At the PBEsol level, Pd2Cl5F3 (Cm) ((001) biaxial strain, ε = -2.4%) shows an energy relative to the unstrained cell of 4.896 meV/atom and a mean in-plane stress, positive in tension of -1.806 GPa.
According to r2SCAN, Sr2PdGa3 (P-6m2) has a formation energy of -0.64 eV per atom.